Calculated properties

r2SCAN meta-GGA run on Ag finished: theoretical density = 10.36 g cm⁻³, E_coh = 2.87 eV/atom, density of states at the Fermi level = 0.259 per eV per atom; vs experimental value: density = 10.5 g/cm³ (cubic close-packed), cohesive energy = 68.4 kcal/mol, or 2.97 eV per atom (298 K)
r2SCAN meta-GGA run on GaMn3V2 (space group Cmmm) finished: theoretical density = 6.80 g cm⁻³, energy above the convex hull of competing phases = 3 meV atom⁻¹, E_coh = 3.93 eV/atom, density of states at the Fermi level = 0.40 per eV per atom
r2SCAN meta-GGA run on cubic perovskite FeSrO3 finished: theoretical density = 5.66 g cm⁻³, energy above the convex hull of competing phases = -16 meV atom⁻¹, E_coh = 5.28 eV/atom, density of states at the Fermi level = 0.17 per eV per atom; vs experimental value: density = 5.488 g/cm³ (perovskite, from unit-cell volume)
r2SCAN meta-GGA run on PtCoTi (space group P4/nmm) finished: theoretical density = 11.60 g cm⁻³, energy above the convex hull of competing phases = 91 meV atom⁻¹, E_coh = 5.61 eV/atom, density of states at the Fermi level = 0.50 per eV per atom
r2SCAN meta-GGA run on BiSn2Ba2 (space group Immm) finished: theoretical density = 6.39 g cm⁻³, energy above the convex hull of competing phases = 133 meV atom⁻¹, E_coh = 3.30 eV/atom, density of states at the Fermi level = 0.65 per eV per atom
r2SCAN meta-GGA run on Mg2SrO3 (space group Immm) finished: theoretical density = 4.18 g cm⁻³, E_coh = 5.19 eV/atom
r2SCAN meta-GGA run on AlZnAsS (space group R3m) finished: theoretical density = 3.89 g cm⁻³, energy above the convex hull of competing phases = 3 meV atom⁻¹, E_coh = 3.52 eV/atom
r²SCAN+U run on V2Mg4O9 (space group P-3c1) finished: theoretical density = 3.83 g cm⁻³, energy above the convex hull of competing phases = 66 meV atom⁻¹